Calculated properties

- Zr₂CaBaO₆ (space group Amm2, No. 38): LDA (remark: doubtful) m_h* (harmonic average over directions) 1.786 m0